Computed values

Within r2SCAN+rVV10, the etch step (*O)2SiF2 + Cl2(g) → (*O)SiClF2 + *OCl (Cl2 breaking the Si-O back bond; once the site has reacted with 1 HF) on α-quartz SiO2(10-10) with 7.6 vicinal silanols per nm² (1.31 nm² surface cell) is found to have a length of the new Si-Cl bond in the product of 2.04 Å and a length of the new O-Cl bond in the product of 1.70 Å.
Within r2SCAN+rVV10, the etch step (*Ge)2(*GeCl)SiCl + Cl(g) → (*Ge)2SiCl2 + *GeCl• (Cl• breaking the Si-Ge dimer bond, from the Si side) on Si0.5Ge0.5(100)-(2×1), with one Cl on each dimer atom (initial bond lengths at one Si site: Si–Cl 2.04 Å, Si–Ge 2.38, 2.39, 2.46 Å, cell area 1.22 nm²) (remark: one random arrangement of the alloy) is found to have a length of the new Si-Cl bond in the product of 2.06 Å.